Computed values

compound & space group & method & volume [Å^3/atom] \\
\hline
RuNi$_{3}$Si$_{2}$ & No. 99 & HSE & 11.5 \\
RhCu$_{2}$Sn & No. 12 & GGA-PBEsol & 14.0 \\
CaMg5P4 & P-3m1 & MS1 & 20.6 \\
CaBi2O6 & P-31m & LDA & 14.2 \\